Computed values

PBE0-D3(BJ)//ωB97X-D3(BJ) predicts that gaseous Co(MeCp)(C4H6) (name: (butadiene)(methylcyclopentadienyl)cobalt) (remark: not checked against measurements; a ground state's spin is unsure) has a vertical detachment energy of the rearranged negative ion of 0.85 eV. r2SCAN-D4//ωB97X-D3(BJ) predicts that gaseous CoEt(CO)4 (name: tetracarbonyl(ethyl)cobalt) (remark: not checked against measurements) has a vertical detachment energy of the rearranged negative ion of 2.37 eV. CCSD(T)//ωB97X-D3(BJ) predicts that gaseous V(iPr)Cl3 (name: trichloro(isopropyl)vanadium) (remark: not checked against measurements; spin-contaminated) has an anion vertical electron detachment energy (VEDE) of 3.58 eV.